Simulation summary

| compound | theory | remark | ω_max(Γ) [cm-1] |
|---|---|---|---|
| hexagonal close-packed Ru | WC | without LO-TO splitting | 272 |